* ordered CdTe0.25Se0.75 [#25]: r²SCAN + spin-orbit coupling (remark: The undoped crystal's own electrons and holes change the coefficient by 10 μV/K or more up to 10¹⁸ per cm³ at 900 K, and the second set's often at heavier doping and lower temperature too. Those values hang on the gap, and on giving electrons and holes the same relaxation time. r2SCAN usually makes a gap too narrow. HSE06 gives these bands a gap of 1.16 eV) undoped electrical conductivity over relaxation time along the a axis at 600 K 0.0024 ×10¹⁸ per Ω m s, undoped electrical conductivity over relaxation time along the a axis at 900 K 0.051 ×10¹⁸ per Ω m s, undoped electrical conductivity over relaxation time along the b axis at 600 K 0.0018 ×10¹⁸ per Ω m s, undoped electrical conductivity over relaxation time along the b axis at 900 K 0.040 ×10¹⁸ per Ω m s, intrinsic c-axis conductivity normalised by the relaxation time τ at 600 K 0.0019 ×10¹⁸ per Ω m s, intrinsic c-axis conductivity normalised by the relaxation time τ at 900 K 0.042 ×10¹⁸ per Ω m s
* LiAgV2O4F4 [#13]: r²SCAN + spin-orbit coupling (remark: The holes are so heavy that they may hop rather than move in bands, which the calculation assumes) σ/τ in the direction of maximum conductivity at zero doping and T = 900 K 8.4e-05 ×10¹⁸ per Ω m s, second-largest principal value of intrinsic σ/τ at 900 K 2.3e-05 ×10¹⁸ per Ω m s, σ_3/τ (undoped, 900 K) 4.2e-06 ×10¹⁸ per Ω m s
* cuprous oxide [#63]: r²SCAN + spin-orbit coupling (remark: The undoped crystal's own electrons and holes change the coefficient by 10 μV/K or more up to 10¹⁸ per cm³ at 600 K and up to 10¹⁹ at 900 K, and the second set's often at heavier doping and lower temperature too. Those values, of which some even have their sign reversed, hang on the gap, and on giving electrons and holes the same relaxation time. r2SCAN usually makes a gap too narrow. HSE06 gives these bands a gap of 1.89 eV) σ/τ (undoped, 600 K) 0.013 ×10¹⁸ per Ω m s, σ/τ (undoped, 900 K) 0.23 ×10¹⁸ per Ω m s
* ordered AgIn0.5Al0.5Te2 [#82]: r²SCAN + spin-orbit coupling (remark: The undoped crystal's own electrons and holes change the coefficient by 10 μV/K or more up to 10¹⁸ per cm³ at 900 K, and the second set's often at heavier doping and lower temperature too. Those values hang on the gap, and on giving electrons and holes the same relaxation time. r2SCAN usually makes a gap too narrow. HSE06 gives these bands a gap of 1.32 eV) σ/τ (undoped, 600 K) 0.00031 ×10¹⁸ per Ω m s, σ/τ (undoped, 900 K) 0.012 ×10¹⁸ per Ω m s
* Ba2GeAs2 [#14]: r²SCAN + spin-orbit coupling (remark: The undoped crystal's own electrons and holes change the coefficient by 10 μV/K or more up to 10¹⁸ per cm³ at 600 K and up to 10¹⁹ at 900 K, and the second set's often at heavier doping and lower temperature too. Those values, of which some even have their sign reversed, hang on the gap, and on giving electrons and holes the same relaxation time. r2SCAN usually makes a gap too narrow. HSE06 gives these bands a gap of 0.91 eV) σ/τ (undoped, 600 K) 0.011 ×10¹⁸ per Ω m s, σ/τ (undoped, 900 K) 0.17 ×10¹⁸ per Ω m s
* K2NiAs2 [Cmcm]: HSE06 + spin-orbit coupling undoped electrical conductivity over relaxation time along the a axis at 900 K 0.011 ×10¹⁸ per Ω m s, undoped electrical conductivity over relaxation time along the b axis at 900 K 9.5e-05 ×10¹⁸ per Ω m s, intrinsic c-axis conductivity normalised by the relaxation time τ at 900 K 0.0034 ×10¹⁸ per Ω m s
* MoNiP2 [#194]: HSE06 + spin-orbit coupling undoped electrical conductivity over relaxation time along the a axis at 300 K 210 ×10¹⁸ per Ω m s, undoped electrical conductivity over relaxation time along the a axis at 600 K 210 ×10¹⁸ per Ω m s, undoped electrical conductivity over relaxation time along the a axis at 900 K 220 ×10¹⁸ per Ω m s, intrinsic c-axis conductivity normalised by the relaxation time τ at 300 K 260 ×10¹⁸ per Ω m s, intrinsic c-axis conductivity normalised by the relaxation time τ at 600 K 260 ×10¹⁸ per Ω m s, intrinsic c-axis conductivity normalised by the relaxation time τ at 900 K 260 ×10¹⁸ per Ω m s
* B2 TiOs: HSE06 + spin-orbit coupling σ/τ (undoped, 300 K) 210 ×10¹⁸ per Ω m s, σ/τ (undoped, 600 K) 210 ×10¹⁸ per Ω m s, σ/τ (undoped, 900 K) 210 ×10¹⁸ per Ω m s
* SrBiO3 [R-3c]: HSE06 + spin-orbit coupling σ/τ (undoped, 300 K) 250 ×10¹⁸ per Ω m s, σ/τ (undoped, 600 K) 250 ×10¹⁸ per Ω m s, σ/τ (undoped, 900 K) 250 ×10¹⁸ per Ω m s
* C9H9Br2CuN2 [C2/m]: r²SCAN + spin-orbit coupling (remark: The undoped crystal's own electrons and holes change the coefficient by 10 μV/K or more up to 10¹⁹ per cm³ at 300 K, up to 10²¹ at 600 K and up to 10²¹ at 900 K, and the second set's often at heavier doping and lower temperature too. Those values, of which some even have their sign reversed, hang on the gap, and on giving electrons and holes the same relaxation time. r2SCAN usually makes a gap too narrow. HSE06 gives these bands a gap of 1.19 eV; The holes are so heavy that they may hop rather than move in bands, which the calculation assumes) σ/τ (undoped, 300 K) 0.015 ×10¹⁸ per Ω m s, σ/τ (undoped, 600 K) 0.44 ×10¹⁸ per Ω m s, σ/τ (undoped, 900 K) 1.3 ×10¹⁸ per Ω m s
* ordered Ba0.5Ca0.5AgP [#164]: HSE06 + spin-orbit coupling σ/τ (undoped, 300 K) 5.2e-05 ×10¹⁸ per Ω m s, σ/τ (undoped, 600 K) 0.035 ×10¹⁸ per Ω m s, σ/τ (undoped, 900 K) 0.39 ×10¹⁸ per Ω m s
* Cu2CdSnSe2S2 [#5]: r²SCAN + spin-orbit coupling (remark: The undoped crystal's own electrons and holes change the coefficient by 10 μV/K or more up to 10¹⁹ per cm³ at 300 K, up to 10²⁰ at 600 K and up to 10²⁰ at 900 K, and the second set's often at heavier doping and lower temperature too. Those values, of which some even have their sign reversed, hang on the gap, and on giving electrons and holes the same relaxation time. r2SCAN usually makes a gap too narrow. HSE06 gives these bands a gap of 0.83 eV) σ_3/τ (undoped, 300 K) 0.13 ×10¹⁸ per Ω m s, σ_3/τ (undoped, 600 K) 0.88 ×10¹⁸ per Ω m s, σ_3/τ (undoped, 900 K) 2.1 ×10¹⁸ per Ω m s
* Cu2HgSiTe3S [#8]: r²SCAN + spin-orbit coupling (remark: The undoped crystal's own electrons and holes change the coefficient by 10 μV/K or more up to 10¹⁸ per cm³ at 300 K, up to 10¹⁹ at 600 K and up to 10²⁰ at 900 K, and the second set's often at heavier doping and lower temperature too. Those values, of which some even have their sign reversed, hang on the gap, and on giving electrons and holes the same relaxation time. r2SCAN usually makes a gap too narrow. HSE06 gives these bands a gap of 0.70 eV) σ/τ in the direction of maximum conductivity at zero doping and T = 300 K 0.041 ×10¹⁸ per Ω m s, σ/τ in the direction of maximum conductivity at zero doping and T = 600 K 0.61 ×10¹⁸ per Ω m s, σ/τ in the direction of maximum conductivity at zero doping and T = 900 K 2.1 ×10¹⁸ per Ω m s, second-largest principal value of intrinsic σ/τ at 300 K 0.033 ×10¹⁸ per Ω m s, second-largest principal value of intrinsic σ/τ at 600 K 0.49 ×10¹⁸ per Ω m s, second-largest principal value of intrinsic σ/τ at 900 K 1.7 ×10¹⁸ per Ω m s
* AlGeTe [#166]: r²SCAN + spin-orbit coupling (remark: The undoped crystal's own electrons and holes change the coefficient by 10 μV/K or more up to 10¹⁸ per cm³ at 900 K, and the second set's often at heavier doping and lower temperature too. Those values hang on the gap, and on giving electrons and holes the same relaxation time. r2SCAN usually makes a gap too narrow. HSE06 gives these bands a gap of 1.20 eV) σ/τ (undoped, 600 K) 0.00088 ×10¹⁸ per Ω m s, σ/τ (undoped, 900 K) 0.027 ×10¹⁸ per Ω m s
* YbGa5 [#139]: r²SCAN + spin-orbit coupling (remark: The undoped crystal's own electrons and holes change the coefficient by 10 μV/K or more up to 10²¹ per cm³ at 300 K, up to 10²¹ at 600 K and up to 10²¹ at 900 K, and the second set's often at heavier doping and lower temperature too. Those values, of which some even have their sign reversed, hang on the overlap, and on giving electrons and holes the same relaxation time. r2SCAN can close a real gap) σ/τ (undoped, 300 K) 300 ×10¹⁸ per Ω m s, σ/τ (undoped, 600 K) 300 ×10¹⁸ per Ω m s, σ/τ (undoped, 900 K) 300 ×10¹⁸ per Ω m s
* rhombohedral B4C [R-3m]: r²SCAN + spin-orbit coupling σ/τ (undoped, 900 K) 0.00050 ×10¹⁸ per Ω m s
* DyCuGe [#186]: r²SCAN + spin-orbit coupling (remark: The undoped crystal's own electrons and holes change the coefficient by 10 μV/K or more up to 10²¹ per cm³ at 300 K, up to 10²¹ at 600 K and up to 10²¹ at 900 K, and the second set's often at heavier doping and lower temperature too. Those values, of which some even have their sign reversed, hang on the overlap, and on giving electrons and holes the same relaxation time. r2SCAN can close a real gap. In the DFT code and without spin-orbit coupling, HSE06 gives these bands no gap) σ/τ (undoped, 300 K) 96 ×10¹⁸ per Ω m s, σ/τ (undoped, 600 K) 98 ×10¹⁸ per Ω m s, σ/τ (undoped, 900 K) 100 ×10¹⁸ per Ω m s
* ordered AuTe0.5S0.5 [#8]: HSE06 + spin-orbit coupling σ_3/τ (undoped, 300 K) 1.0 ×10¹⁸ per Ω m s, σ_3/τ (undoped, 600 K) 2.2 ×10¹⁸ per Ω m s, σ_3/τ (undoped, 900 K) 3.8 ×10¹⁸ per Ω m s
* stetindite (cerium(IV) silicate): r²SCAN + spin-orbit coupling σ/τ (undoped, 900 K) 0.0010 ×10¹⁸ per Ω m s
* ordered CuIn0.5Ga0.5Te2 [#82]: HSE06 + spin-orbit coupling undoped electrical conductivity over relaxation time along the a axis at 600 K 0.00017 ×10¹⁸ per Ω m s, undoped electrical conductivity over relaxation time along the a axis at 900 K 0.0086 ×10¹⁸ per Ω m s, intrinsic c-axis conductivity normalised by the relaxation time τ at 600 K 0.00015 ×10¹⁸ per Ω m s, intrinsic c-axis conductivity normalised by the relaxation time τ at 900 K 0.0071 ×10¹⁸ per Ω m s
* YZnAsO [#129]: r²SCAN + spin-orbit coupling σ/τ (undoped, 900 K) 0.0016 ×10¹⁸ per Ω m s
* SrMgSn [#62]: HSE06 + spin-orbit coupling σ/τ (undoped, 300 K) 2.9 ×10¹⁸ per Ω m s, σ/τ (undoped, 600 K) 5.8 ×10¹⁸ per Ω m s, σ/τ (undoped, 900 K) 9.6 ×10¹⁸ per Ω m s
* Sr3GaP3 [#64]: HSE06 + spin-orbit coupling σ/τ (undoped, 900 K) 0.0011 ×10¹⁸ per Ω m s
* AlTi4N3 [#194]: HSE06 + spin-orbit coupling undoped electrical conductivity over relaxation time along the a axis at 300 K 74 ×10¹⁸ per Ω m s, undoped electrical conductivity over relaxation time along the a axis at 600 K 83 ×10¹⁸ per Ω m s, undoped electrical conductivity over relaxation time along the a axis at 900 K 96 ×10¹⁸ per Ω m s
* K2PdSe2 [#71]: r²SCAN + spin-orbit coupling (remark: The undoped crystal's own electrons and holes change the coefficient by 10 μV/K or more up to 10¹⁹ per cm³ at 900 K, and the second set's often at heavier doping and lower temperature too. Those values, of which some even have their sign reversed, hang on the gap, and on giving electrons and holes the same relaxation time. r2SCAN usually makes a gap too narrow. HSE06 gives these bands a gap of 1.62 eV) undoped electrical conductivity over relaxation time along the a axis at 600 K 0.0021 ×10¹⁸ per Ω m s, undoped electrical conductivity over relaxation time along the a axis at 900 K 0.10 ×10¹⁸ per Ω m s, undoped electrical conductivity over relaxation time along the b axis at 600 K 0.0013 ×10¹⁸ per Ω m s, undoped electrical conductivity over relaxation time along the b axis at 900 K 0.066 ×10¹⁸ per Ω m s, intrinsic c-axis conductivity normalised by the relaxation time τ at 600 K 4.1e-05 ×10¹⁸ per Ω m s, intrinsic c-axis conductivity normalised by the relaxation time τ at 900 K 0.0016 ×10¹⁸ per Ω m s
* pyrochlore Sn2Ta2O7: r²SCAN + spin-orbit coupling (remark: The undoped crystal's own electrons and holes change the coefficient by 10 μV/K or more up to 10¹⁸ per cm³ at 900 K, and the second set's often at heavier doping and lower temperature too. Those values hang on the gap, and on giving electrons and holes the same relaxation time. r2SCAN usually makes a gap too narrow. HSE06 gives these bands a gap of 2.27 eV; The holes are so heavy that they may hop rather than move in bands, which the calculation assumes) σ/τ (undoped, 900 K) 0.00088 ×10¹⁸ per Ω m s
* InAlSe2 [I4/mcm]: HSE06 + spin-orbit coupling σ/τ (undoped, 300 K) 35 ×10¹⁸ per Ω m s, σ/τ (undoped, 600 K) 37 ×10¹⁸ per Ω m s, σ/τ (undoped, 900 K) 41 ×10¹⁸ per Ω m s
* SrZn2P2 [#164]: r²SCAN + spin-orbit coupling (remark: The undoped crystal's own electrons and holes change the coefficient by 10 μV/K or more up to 10¹⁸ per cm³ at 900 K, and the second set's often at heavier doping and lower temperature too. Those values hang on the gap, and on giving electrons and holes the same relaxation time. r2SCAN usually makes a gap too narrow. HSE06 gives these bands a gap of 1.45 eV) σ/τ (undoped, 600 K) 0.00027 ×10¹⁸ per Ω m s, σ/τ (undoped, 900 K) 0.017 ×10¹⁸ per Ω m s
* Li3SmBi2 [#164]: hybrid DFT (HSE06) undoped electrical conductivity over relaxation time along the a axis at 300 K 1.5 ×10¹⁸ per Ω m s, undoped electrical conductivity over relaxation time along the a axis at 600 K 3.8 ×10¹⁸ per Ω m s, undoped electrical conductivity over relaxation time along the a axis at 900 K 7.2 ×10¹⁸ per Ω m s, intrinsic c-axis conductivity normalised by the relaxation time τ at 300 K 4.6 ×10¹⁸ per Ω m s, intrinsic c-axis conductivity normalised by the relaxation time τ at 600 K 9.8 ×10¹⁸ per Ω m s, intrinsic c-axis conductivity normalised by the relaxation time τ at 900 K 15 ×10¹⁸ per Ω m s
* PtGeSe3 [C2/m]: r²SCAN + spin-orbit coupling (remark: The undoped crystal's own electrons and holes change the coefficient by 10 μV/K or more up to 10¹⁸ per cm³ at 900 K, and the second set's often at heavier doping and lower temperature too. Those values hang on the gap, and on giving electrons and holes the same relaxation time. r2SCAN usually makes a gap too narrow. HSE06 gives these bands a gap of 1.34 eV) σ/τ (undoped, 600 K) 0.0014 ×10¹⁸ per Ω m s, σ/τ (undoped, 900 K) 0.034 ×10¹⁸ per Ω m s
* monoclinic GeAs [C2/m]: HSE06 + spin-orbit coupling σ/τ in the direction of maximum conductivity at zero doping and T = 600 K 0.00097 ×10¹⁸ per Ω m s, σ/τ in the direction of maximum conductivity at zero doping and T = 900 K 0.041 ×10¹⁸ per Ω m s, second-largest principal value of intrinsic σ/τ at 600 K 0.00075 ×10¹⁸ per Ω m s, second-largest principal value of intrinsic σ/τ at 900 K 0.034 ×10¹⁸ per Ω m s, σ_3/τ (undoped, 600 K) 0.00043 ×10¹⁸ per Ω m s, σ_3/τ (undoped, 900 K) 0.018 ×10¹⁸ per Ω m s
* Ba4VN4 [#2]: r²SCAN + spin-orbit coupling (remark: The undoped crystal's own electrons and holes change the coefficient by 10 μV/K or more up to 10¹⁹ per cm³ at 300 K, up to 10²⁰ at 600 K and up to 10²⁰ at 900 K, and the second set's often at heavier doping and lower temperature too. Those values, of which some even have their sign reversed, hang on the gap, and on giving electrons and holes the same relaxation time. r2SCAN usually makes a gap too narrow. HSE06 gives these bands a gap of 0.36 eV) σ_3/τ (undoped, 300 K) 0.075 ×10¹⁸ per Ω m s, σ_3/τ (undoped, 600 K) 0.86 ×10¹⁸ per Ω m s, σ_3/τ (undoped, 900 K) 2.1 ×10¹⁸ per Ω m s